Formula & Symmetry & Case & Theory & Remark & Result \\
\hline
4H-SiC & P63mc & S on C's site next to Ti on Si's site, in its lowest form at each charge & HSE06 hybrid DFT & not checked against measurements & formation energy relative to the unstrained crystal at -1.5% hydrostatic volume strain, charge +2, Fermi energy at the valence band edge 290 meV; formation energy relative to the unstrained crystal at +1.5% hydrostatic volume strain, charge +2, Fermi energy at the valence band edge -282 meV; E$_{form}$(ε$_{biax}$ = -2%) − E$_{form}$(ε$_{biax}$ = 0), (001) plane, q = +2, E$_F$ = E$_V$ 1161 meV; E$_{form}$(ε$_{biax}$ = +2%) − E$_{form}$(ε$_{biax}$ = 0), (001) plane, q = +2, E$_F$ = E$_V$ -762 meV; formation enthalpy change of the defect in charge state +2 with uniaxial loading along [100] to -1% strain, preferred orientation, Fermi energy at the valence-band edge 325 meV; formation enthalpy change of the defect in charge state +2 with uniaxial loading along [100] to +1% strain, preferred orientation, Fermi energy at the valence-band edge -123 meV \\
bare Ru(0001) & - & band of the antisymmetric Ru-O stretch of O bonded to C and three Ru (mixed with the skeletal bend at Ru bonded to O and 9 Ru; 2 modes per cell) at the reacting site before the step OMe* → O* + CH3* (earlier: OMe is adsorbed alone), 1.0 nm² cell & rev-vdW-DF2 & - & average bond length for the stretching mode 2.153 Å \\
hydroxylated (101) face of α-cristobalite SiO$_2$ with 4.9 OH nm⁻² present as single silanols & - & band of the torsion of OH bonded to Si (one mode per cell) at the reacting site after the step O-SiMe3* + HfCl4 → O-HfCl3* + SiMe3Cl (earlier: SiMe3(NMe2) binds at O-H and loses NMe2 as HNMe2), 1.6 nm² per periodic cell & GGA-PBEsol & not checked against measurements; the product may have lower forms; rough, from few k-points & IR intensity per cell summed over both in-plane directions 110 km/mol \\
bare tetragonal SrTiO3(001), TiO2-ended & - & ordered monolayer of the amine C12H27N (R-NH2 → RNH2*, R = dodecyl) & r²SCAN+rVV10 on rev-vdW-DF2 geometries & this kind of calculation missed its lab check & preferred areal density based on per-molecule energy (3.3 versus 4.95) 3.30 molecules/nm² \\
Zn$_3$MgSe$_4$ & P$\bar{4}$3m, cubic & Mo at the Zn position (Mo$_\text{Zn}$), ordered phase of the alloy, optimal growth conditions for incorporation, chemical potentials of 0 eV (Mo) and -0.58 eV (Zn) relative to their elemental references & r²SCAN with HSE06 band edges & not checked against measurements & E$_{form}$ at the VBM (q = +2) 0.04 eV; E$_{form}$ at the VBM (q = +1) 1.05 eV; E$_{form}$ at the VBM (q = 0) 3.28 eV; E$_{form}$ at the VBM (q = -1) 5.26 eV; E$_{form}$ at the VBM (q = -2) 8.38 eV; E$_{form}$ (E$_F$ at midgap) 2.37 eV \\
corundum (Al$_2$O$_3$) & - & Mg–N complex (Mg$_\text{Al}$–N$_\text{O}$), charge 0, spin 1, about C1 symmetry, nucleus: O with 4 Al at 1.86 to 1.99 Å, 2.58 Å from the atom with the most spin & HSE06 hybrid DFT & - & p-orbital spin population in the atom's PAW sphere 0.045 electrons \\
clean platinum (111) surface & - & ordered monolayer of the amine C4H11N (R-NH2 → RNH2*, R = butyl), areal density 5 nm⁻², 1-molecule supercell & optB88-vdW on rev-vdW-DF2 geometries & not checked against measurements & reaction energy per molecule relative to the uncoated surface and gas-phase molecules (negative = favorable) -1.34 eV \\
non-crystalline In–Ga–Zn oxide with [In]:[Ga]:[Zn] = 2:3:1 & - & O atom (bonded to 1 In and 2 Ga; 3.30 Å from the defect) at interstitial H (charge -1; as H on metal; nearest metals Ga at 1.5 Å, Ga at 2.4 Å, Ga at 2.8 Å, Ga at 3.1 Å and Ga at 3.3 Å) & r2SCAN meta-GGA & such values missed their lab check; a learned potential made the glass; usually not the lowest form at this charge; includes a lasting rearrangement of the glass & ¹⁷O QCC (C_Q) -5.15 MHz; quadrupolar asymmetry parameter η$_Q$ 0.89 \\
amorphous ternary oxide containing indium and gallium in a mole ratio of 1 to 5 & - & Ga atom (bonded to 4 O at 1.82 to 2.00 Å), quenched sample no. 5, free of defects & r²SCAN with semicore states & such values missed their lab check; a learned potential made the glass & NQCC C_Q for Ga-71 31.9 MHz \\
clean m-ZrO$_2$($\bar{1}$11) & - & C atom (in C12H29N3Ta; bonded to 2 H, N and C; one of 4 alike) of reacted Ta(NtBu)(NEt2)3 (split into C12H29N3Ta (on O and Zr) and C4H10N (on Zr)), adsorbed at a surface density of 0.56 × 10¹⁴ per cm² & PBEsol ΔSCF on r²SCAN+rVV10 geometries & not checked against measurements; other products may be lower & core-level C 1s binding-energy shift (relative to C bonded to 2 H, N and C in gaseous Ta(NtBu)(NEt2)3, a mean over 6 such atoms) 0.31 eV \\
solid Nd(C12H22NO2)3 (C12H22NO2 has SMILES CCC(C=C([O-])C(C)(C)C)=NCCOC) & - & molecular crystal, space group P$\bar{1}$, Z = 2 in the primitive cell & r²SCAN-D4//rev-vdW-DF2 & the same calculation in rev-vdW-DF2 missed its lab check on differences between like compounds & molar sublimation enthalpy Δ_subH_m(298 K) 159.3 kJ/mol \\
tetragonal GeO$_2$ & - & Ni at the Ge position (Ni$_\text{Ge}$), charge -1, spin 1/2, about D2h symmetry, nucleus: O with 3 Ge at 1.86 to 1.89 Å, 4.38 Å from the atom with the most spin, mean of 2 alike & r²SCAN on HSE06 geometries & in a test radical the isotropic part was over 25% off the all-electron value & ¹⁷O hyperfine coupling (A$_{xx}$ + A$_{yy}$ + A$_{zz}$)/3 -12.6 MHz; A$_{dip}$(¹⁷O) (A∥ = A$_{iso}$ + 2A_dip) -1.34 MHz \\